Computed values

Formula, Symmetry, System, Theory, Remark, Result
orthorhombic TiSi₂, #63, "Re dissolved, element-rich limits at μi = μi(pure element) or where a vacancy formation energy reaches zero, other compounds neglected", optB86b-vdW on r2SCAN geometries, not checked against measurements, "equilibrium interstitial diffusion activation energy Q in the Ti-rich limit, measured from its lowest-energy site 5.27 eV; equilibrium interstitial diffusion activation energy Q in the Si-rich limit, measured from its lowest-energy site 5.08 eV"
gas-phase protolysis Hf(N(CH3)2)3Cp + N2H4 → Hf(N(CH3)2)2(NH2NH)Cp + HN(CH3)2, -, -, ωB97X-D3(BJ), -, "entropy of activation at 298 K and 1 bar (singlet pathway, from separated reactants) -215.9 J/(mol K); ZPE correction to the singlet barrier height measured from the isolated reactants 1.3 kJ/mol"
bare Al(111) surface, -, "ordered monolayer of the alcohol C18H38O (R-OH → RO* + ½ H2, R = octadecyl), packing density 4.84 molecules/nm², 1 per supercell", BEEF-vdW on rev-vdW-DF2 geometries, not checked against measurements, substrate work function before coating 4.32 eV
bond scission in (CH₃)₂NNH₂* to give N(CH₃)₂* and NH₂* on Mo(110) with a pre-existing CO adlayer of density 10.7 nm⁻², -, supercell area of 1.12 nm², harmonic transition-state theory on optB88-vdW//rev-vdW-DF2, "the same calculation in rev-vdW-DF2 missed its lab check on clean surfaces' barriers; may be too fast, as any rise to the separated fragments isn't counted", log10 of the forward rate constant in s⁻¹ at 200 °C 5.5; log10 of the forward rate constant in s⁻¹ at 300 °C 6.9; log10 of the forward rate constant in s⁻¹ at 400 °C 8.0
one Cu adatom on adsorbate-free anatase TiO₂(101), -, -, transition-state theory on PBEsol with r2SCAN+rVV10's prefactor, the same calculation in r2SCAN+rVV10 missed its lab check on barriers, "surface-diffusion hop rate per path, lowest-barrier direction, 25 °C 3e-07 s⁻¹; surface-diffusion hop rate per path, lowest-barrier direction, 100 °C 0.0018 s⁻¹; surface-diffusion hop rate per path, lowest-barrier direction, 250 °C 39 s⁻¹; surface-diffusion hop rate per path, lowest-barrier direction, 400 °C 9700 s⁻¹"
bare wurtzite ZnO(10-10), -, "band of the symmetric Mo-O stretch of O bonded to Mo and three Zn (mixed with the Zn-O stretch of O bonded to Mo and three Zn; one mode per cell) at the reacting site after the step MoO2Cl2 → MoO2Cl* + Cl*, 1.3 nm² cell", rev-vdW-DF2, not checked against measurements; the product may have lower forms, "integrated IR absorption intensity per cell, polarised along the surface normal 42 km/mol"
sphalerite (ZnS), -, carbon substituting for zinc (C(Zn)), DD-RSH-CAM, -, "shortest C–S separation, defect charge -2 1.78 Å; off-centre displacement of the C atom at charge -2 1.67 Å"
polar orthorhombic (Pca21) HfO2 with Ba on 6.25% of the cation sites and Nb on 12.5% of the cation sites, -, "stress-free, one quasi-random Hf26Nb4Ba2O64 cell", r²SCAN, not checked against measurements, direction-averaged optical permittivity 4.94